Calculated properties

With r2SCAN+SOC, we obtain for MgLu2B6 (space group P6_3/mmc, no. 194) a computed VBM–CBM gap of 0.00 eV.
With HSE06, we obtain for Cs2La2Bi2S (space group I4/mmm, no. 139) (keeping the Cs2Lu2Bi2S lattice) a computed VBM–CBM gap of 0.00 eV.
Calculations on YAu4Hg2 (space group I4/mmm, no. 139) with LDA yield a computed VBM–CBM gap of 0.00 eV.
With HSE06, we obtain for C3H9Br2IS (space group C2/c, no. 15) a computed VBM–CBM gap of 3.56 eV.
With HSE06, we obtain for Pb2SnTiO6 (space group Fm-3m, no. 225) a computed VBM–CBM gap of 3.76 eV.
Calculations on LaY5Sb6 (space group C2/m) (+4.5% shear strain between [100] and [010]) with HSE06 yield a computed VBM–CBM gap of 0.00 eV.
Calculations on Y3CuAg2Ga3 (space group P-62m, no. 189) with r2SCAN yield a computed VBM–CBM gap of 0.00 eV.
Calculations on Pd8SeS (space group P-4) (-1.6% uniaxial strain along [100]) with r2SCAN yield a computed VBM–CBM gap of 0.00 eV.
Calculations on L10 AuCu (-1.5% biaxial strain parallel to (100)) with HSE06 yield a computed VBM–CBM gap of 0.00 eV.
Calculations on KCaTa2O6 (space group Fm-3m) (on the lattice of KBaTa2O6) with r2SCAN yield a computed VBM–CBM gap of 0.00 eV.
Calculations on LaNiAl (space group C2/m) with PBEsol yield a computed VBM–CBM gap of 0.00 eV. In the lab, LaNiAl (phase not stated) shows a band gap of 0 eV (a metal, no gap).
With mTASK, we obtain for Hf2Fe2Ir2AlGa (space group P-4m2, no. 115) a computed VBM–CBM gap of 0.52 eV.
With HSE06+D3, we obtain for C13H10N4O5 (space group C2, no. 5) (+3% biaxial strain parallel to (010)) a computed VBM–CBM gap of 3.01 eV.
With TASK, we obtain for V2Se3SH2 (space group Cm, no. 8) a computed VBM–CBM gap of 1.28 eV.
With HSE06, we obtain for Li2MnSiSe4 (space group I-4, no. 82) a computed VBM–CBM gap of 3.42 eV.
Calculations on HgMg2S3 (space group P3m1, no. 156) (keeping the PbMg2S3 lattice) with LDA yield a computed VBM–CBM gap of 0.68 eV.
Calculations on a 2D form of ScGeBiTe4 with LDA yield a computed VBM–CBM gap of 0.87 eV.
With EV93, we obtain for Ti2Nb2MoNi (space group P4mm, no. 99) (+3% biaxial strain parallel to (110)) a computed VBM–CBM gap of 0.00 eV.
With M06-SX, we obtain for CuHgAlTe3 (space group Cm, no. 8) a computed VBM–CBM gap of 1.29 eV.
With LDA, we obtain for SrSbO3 (space group C2/m, no. 12) a computed VBM–CBM gap of 1.05 eV.
Calculations on La2TiN2Se2 (space group I4/mmm, no. 139) with HSE06 yield a computed VBM–CBM gap of 0.99 eV.
With OFR2, we obtain for Sn3P4 (space group P-43m, no. 215) (keeping the Ge3P4 lattice) (remark: doubtful: the gap is so narrow that the bands may be crossed or inverted) a computed VBM–CBM gap of 0.11 eV.
With GW (G0W0@r2SCAN), we obtain for lead tetrafluoride (space group C2/c, no. 15) a computed VBM–CBM gap of 3.18 eV.
Calculations on ordered SnS0.2Te0.8 (space group Imm2, no. 44) (+3% biaxial strain parallel to (100)) with r2SCAN yield a computed VBM–CBM gap of 0.19 eV.